Simulation summary

Calculations on the O vacancy adjacent to Al replacing Sn in tetragonal rutile SnO2 (charge +2, spin 1/2, about Cs symmetry, nucleus: Sn with 6 O at 2.04 to 2.10 Å, 4.91 Å from the atom with the most spin, mean of 2 alike) with DFT-HSE06 (remark: the isotropic part lacks core polarization) yield an isotropic component of the tin-119 hyperfine tensor of 11.2 MHz and an anisotropic ¹¹⁹Sn hyperfine coupling constant b (A∥ = a + 2b) of -0.47 MHz.